Simulation summary

ordered Ga₀.₅Al₀.₅P [I-42d, no. 122] was studied in the study of doping limits (r2SCAN, against HSE06's band edges), where its n-type pinning energy below the CBM equals -0.53 eV, its p-type Fermi-level pinning energy above the valence-band maximum equals -0.28 eV and its higher of the two doping limits, each measured into the gap from its band edge equals -0.28 eV. Within the study of doping limits (r2SCAN, against HSE06's band edges), Cd1 P2 Si1 [I-42d, no. 122] is found to have an n-type pinning energy below the CBM of -0.09 eV, a p-type Fermi-level pinning energy above the valence-band maximum of -0.07 eV and a higher of the two doping limits, each measured into the gap from its band edge of -0.07 eV. K4 S4 Sn1 [P-43n, no. 218] was studied in the study of doping limits (r2SCAN+rVV10, against HSE06's band edges), where its n-type pinning energy below the CBM equals 0.18 eV. Within the study of doping limits (r2SCAN, against HSE06's band edges), Ac6 P5 Rb1 Te2 [P6₃/mmc, no. 194] is found to have an n-type pinning energy below the CBM of -1.44 eV and a p-type Fermi-level pinning energy above the valence-band maximum of 0.77 eV. Within the study of doping limits (r2SCAN+rVV10, against HSE06's band edges), As1 In1 is found to have an n-type pinning energy below the CBM of -1.23 eV and a p-type Fermi-level pinning energy above the valence-band maximum of -0.78 eV. InGa3Sb4 [P-43m] was studied in the study of doping limits (r2SCAN+rVV10, against HSE06's band edges), where its n-type pinning energy below the CBM equals -0.50 eV and its p-type Fermi-level pinning energy above the valence-band maximum equals -0.75 eV. Within the study of doping limits (r2SCAN+rVV10, against HSE06's band edges), rock-salt SrS [Fm-3m] is found to have an n-type pinning energy below the CBM of -1.50 eV and a p-type Fermi-level pinning energy above the valence-band maximum of -0.48 eV. ilmenite-type ZnTiO₃ [R-3, no. 148] was studied in the study of doping limits (r2SCAN, against HSE06's band edges), where its n-type pinning energy below the CBM equals 0.74 eV and its p-type Fermi-level pinning energy above the valence-band maximum equals 2.01 eV. Within the study of doping limits (r2SCAN+rVV10, against HSE06's band edges), ordered Ga₀.₈Al₀.₂N [P-4m2, no. 115] is found to have an n-type pinning energy below the CBM of -1.22 eV. ordered CuIn₀.₅Al₀.₅Se₁.₅S₀.₅ [P1, no. 1] was studied in the study of doping limits (r2SCAN, against HSE06's band edges), where its n-type pinning energy below the CBM equals 0.40 eV, its p-type Fermi-level pinning energy above the valence-band maximum equals -0.12 eV and its higher of the two doping limits, each measured into the gap from its band edge equals 0.40 eV. LiTlMg2Zn4S8 [Pmn21] was studied in the study of doping limits (r2SCAN+rVV10, against HSE06's band edges), where its n-type pinning energy below the CBM equals 0.97 eV, its p-type Fermi-level pinning energy above the valence-band maximum equals 1.00 eV and its lesser of the p-type doping limit above EV and the n-type doping limit below EC equals 0.97 eV. Within the study of doping limits (r2SCAN+rVV10, against HSE06's band edges), In1 S3 Se1 Sm1 Sr1 [Pnma, no. 62] is found to have an n-type pinning energy below the CBM of 0.34 eV, a p-type Fermi-level pinning energy above the valence-band maximum of 0.90 eV and a lesser of the p-type doping limit above EV and the n-type doping limit below EC of 0.34 eV.